Calculations on C trapped at a vacancy of Ti in TiSi (Pnma) (C next to 2 Si and 3 Ti) with PBEsol on rescaled r2SCAN geometries (remark: not checked against measurements) yield a binding energy of interstitial C to the vacancy (positive if they attract, without zero-point energy) of 0.43 eV and a binding energy of interstitial C to the vacancy (positive if they attract, with zero-point energy from r2SCAN) of 0.43 eV.

Calculations on carbon trapped by the nitrogen vacancy in tetragonal Ti2N (dititanium nitride) (#136) (C in 6-fold Ti coordination) with r2SCAN+rVV10 on rescaled r2SCAN geometries (remark: not checked against measurements; the lowest interstitial has a host atom off its site, which may take a high barrier to reach; in the undisturbed crystal it would dissolve less, bind to vacancies much more strongly and perhaps move faster) yield a binding energy of interstitial C to the vacancy (positive if they attract, without zero-point energy) of 2.02 eV and a binding energy of interstitial C to the vacancy (positive if they attract, with zero-point energy from r2SCAN) of 2.02 eV.